hexagonal MnO3Sc was studied in LDA (remark: doubtful: it includes the strain energy of another functional's geometry), where its formation energy from the elements equals -3.00 eV per atom. Within GGA-PBE, Ba2TiNbO6 (Fm-3m) is found to have a formation energy from the elements of -2.94 eV per atom. Within revPBE, CdS2SeZn2 (Imm2) (remark: doubtful: it includes the strain energy of another functional's geometry) is found to have a formation energy from the elements of -0.70 eV per atom. Within GGA-PBEsol, NiPdSi2 (P21) is found to have a formation energy from the elements of -0.44 eV per atom. Within PBE+D3(BJ), ordered Hf0.5Zr0.5Cl4 (P2) is found to have a formation energy from the elements of -1.93 eV per atom. As measured, LiNbO3 (R3c) has a formation enthalpy of -1338 kJ/mol. ferroelectric LiNbO3 (R3c) was studied in GGA-PBE (remark: doubtful: it includes the strain energy of another functional's geometry), where its formation energy from the elements equals -2.62 eV per atom. BaCu2O2 (I41/amd) was studied in r²SCAN, where its formation energy from the elements equals -1.52 eV per atom. Pt3SSe5 (P31m) was studied in r²SCAN (remark: doubtful: it includes the strain energy of another functional's geometry), where its formation energy from the elements equals -0.42 eV per atom. Within revPBE, GePtRuSi (P21) (remark: doubtful: it includes the strain energy of another functional's geometry) is found to have a formation energy from the elements of -0.33 eV per atom. Within GGA-PBEsol, As3Cd8P3Rb2 (P2/m) (remark: doubtful: it includes the strain energy of another functional's geometry) is found to have a formation energy from the elements of -0.18 eV per atom. Within GGA-PBE, GeZrO4 (P21/m) is found to have a formation energy from the elements of -2.43 eV per atom. BiLi2NbO6 (R-3) was studied in GGA-PBEsol, where its formation energy from the elements equals -1.92 eV per atom.